Simulation summary

RPBE predicts that Ge migration along the fcc Rh Σ11 (113)[1$\bar{1}$0] symmetric tilt GB (remark: the same calculation in r2SCAN missed its lab check) has a migration barrier of the pair of substitutional Ge and a vacancy on Rh sites (along [1-10]) of 1.00 eV, a migration barrier of the pair of substitutional Ge and a vacancy on Rh sites (along [33-2]) of 1.48 eV, a migration barrier of the Ge interstitial or interstitialcy (along [1-10]) of 1.84 eV and a migration barrier of the Ge interstitial or interstitialcy (along [33-2]) of 1.84 eV.